Calculations on Sr3ZnO4 (Cmmm) with r²SCAN0 yield a calculated energy band gap of 4.55 eV. Calculations on GaO (I4/mmm) with HSE06 yield a calculated smallest valence-to-conduction band gap at the same k-point of 2.827 eV.